Computed values

DFT-r2SCAN run on Sn2GeC (space group P-4m2) (remark: doubtful: it includes the strain energy of another functional's geometry) finished: ΔE_mix vs. F-43m SnGe and F-43m SnC = 255.0 meV atom⁻¹